DFT results

Sn2LiAs2, (11-20) slab, about 8 Å thick | GGA-PBE | density of electronic states g(E) within roughly 0.2 eV on either side of the Fermi level 0.305 states/eV per atom
hexagonal Ta2Ba4O9 (space group P63/m), neutral Ba-site vacancy (V_Ba) (site 3 of 3), 30-atom cell | GGA-PBEsol | mean outward NN displacement Δr around the defect -0.062 Å | max. displacement of host atoms 1.273 Å
tetragonal Pb2Cs2Br5Cl (space group I4/mmm) | MACE-MPA-0+D3(BJ) (machine-learned potential) (remark: doubtful: the cell and its end members may not have kept one structure) | mixing energy relative to CsPbBr3 and CsPbCl3 in the Pm-3m structure 0.572 meV/atom
tetragonal TlCsClI(110) surface (space group P4mm), 7.0 Å film | LDA (remark: doubtful: it includes the strain energy of another functional's geometry) | surface energy γ 0.12 J/m²
orthorhombic Ag2PAs2Br(100) surface (space group Pmn21), 5.6 Å film | GGA-PBE (remark: doubtful: the cells may differ in a second way, such as a distortion that only some of them made, so their differences needn't come from the stated change) | electron affinity χ 4.64 eV
orthorhombic Ni2PtFe(110) surface (space group Pmmm), 8.4 Å film | GGA-PBEsol | average nearest-neighbor distance 2.484 Å | extent of the slab's atomic coordinates along the surface normal 6.364 Å | shortest interatomic distance 2.452 Å
GeCr2SiTe6 (space group R3) | GGA-PBEsol | highest spin moment of any atom 3.603 μB
SnHf2S6, freestanding sheet | RPBE | ionization potential (IP) 6.45 eV